Q: What does DFT (r2SCAN) give for In4ScLa3 (P4/mmm)?
A: The ε2 at 3 eV excluding the intraband (Drude) term is 9.9 and the ε2 at 5 eV excluding the intraband (Drude) term is 8.3.

Q: What does DFT (r2SCAN) give for Rh3MnH4 (Pm-3m)?
A: The ε2 at 3 eV excluding the intraband (Drude) term is 15 and the ε2 at 5 eV excluding the intraband (Drude) term is 4.5.